Computed values

[r2SCAN] rhombohedral Y₃ScO₆ [R3̄, No. 148], -1% [112̄0] uniaxial strain (remark: without LO-TO splitting): highest Γ-point phonon frequency = 642 1/cm
[r2SCAN] orthorhombic CoB [Pnma, No. 62], -1.5% isotropic strain within the (010) plane (remark: without LO-TO splitting): highest Γ-point phonon frequency = 709 1/cm
[vdW-DF-cx] tetragonal Rb₂CaCl₄ [I4/mmm, No. 139] (remark: without LO-TO splitting): highest Γ-point phonon frequency = 327 1/cm
[r2SCAN] orthorhombic Ta₂Zr₃ [Fmmm, No. 69], at the lattice parameters of Ta₂Nb₃ (remark: without LO-TO splitting): highest Γ-point phonon frequency = 177 1/cm
[PET-OMat-S (machine-learned potential)] rhombohedral PbIn₄P₄Se [R3m, No. 160] (remark: without LO-TO splitting): highest Γ-point phonon frequency = 293 1/cm
[r2SCAN] monoclinic In₂GaAs₂Bi [Cm, No. 8] (remark: without LO-TO splitting): highest Γ-point phonon frequency = 242 1/cm
[LDA] rhombohedral TiSHI [R3m, No. 160] (remark: without LO-TO splitting): highest Γ-point phonon frequency = 1032 1/cm
[r2SCAN] monoclinic La₂CrMoO₈ [C2, No. 5], +1% [001] uniaxial strain (remark: without LO-TO splitting): highest Γ-point phonon frequency = 890 1/cm
[HSE06+D3] rhombohedral Cu₂SnBr₆ [R3̄, No. 148], at 4 GPa (remark: without LO-TO splitting): highest Γ-point phonon frequency = 227 1/cm
[GFN1-xTB (tight binding)] trigonal CV₂ [P3̄m1, No. 164], +2% [0001] uniaxial strain (remark: without LO-TO splitting): highest Γ-point phonon frequency = 420 1/cm
[EAM (force field)] tetragonal TiNiPd₂ [P4/mmm, No. 123], at 6 GPa (remark: without LO-TO splitting): highest Γ-point phonon frequency = 300 1/cm
[PET-OMat-S (machine-learned potential)] rhombohedral Ga₅N₂AsSb₂ [R3m, No. 160] (remark: without LO-TO splitting): highest Γ-point phonon frequency = 572 1/cm
[PET-OMAD-S (machine-learned potential)] ReIr5 [Cmmm] (remark: without LO-TO splitting): highest Γ-point phonon frequency = 206 1/cm
[r2SCAN] orthorhombic Zr₂SnGeO₈ [Cmmm, No. 65] (remark: without LO-TO splitting): highest Γ-point phonon frequency = 787 1/cm
[PBEsol] triclinic InAlS₂ [P1̄, No. 2] (remark: without LO-TO splitting): highest Γ-point phonon frequency = 494 1/cm
[r2SCAN] tetragonal CsKOsO₄ [I4̄, No. 82] (remark: without LO-TO splitting): highest Γ-point phonon frequency = 895 1/cm
[rev-vdW-DF2] rhombohedral PbSnSSe [R3m, No. 160] (remark: without LO-TO splitting): highest Γ-point phonon frequency = 218 1/cm
[HSE06+D3(BJ)] monoclinic ICl [P2₁/c, No. 14] (remark: without LO-TO splitting): highest Γ-point phonon frequency = 354 1/cm
[PBEsol] KSr2O6I [R-3], -1.5% biaxial strain in the (11-20) plane (remark: without LO-TO splitting): highest Γ-point phonon frequency = 701 1/cm
[PET-MAD-S 1.6 (machine-learned potential)] Pt5Pd [Cmmm], +4.5% shear strain between [001] and [100] (remark: without LO-TO splitting): highest Γ-point phonon frequency = 197 1/cm
[PBEsol] AlBN2 [P-4m2], +1.5% biaxial strain in the (110) plane, other dimensions held (remark: without LO-TO splitting): highest Γ-point phonon frequency = 915 1/cm
[PBEsol] VW2 [I4/mmm], +1.5% shear strain between [001] and [110] (remark: without LO-TO splitting): highest Γ-point phonon frequency = 309 1/cm
[PBEsol] monoclinic Y₂HfZrN₂O₄ [C2, No. 5] (remark: without LO-TO splitting): highest Γ-point phonon frequency = 830 1/cm
[PBEsol] SrLaNaSSe2 [Cmcm] (remark: without LO-TO splitting): highest Γ-point phonon frequency = 296 1/cm